Simulation summary

PET-OMat-S (machine-learned potential) run on HfPt2Pb [#123] (remark: doubtful: the cell and its end members may not have kept one structure) finished: energy of mixing from Hf3Pb and Pt3Pb in the Pm-3m structure = -350.8 meV/atom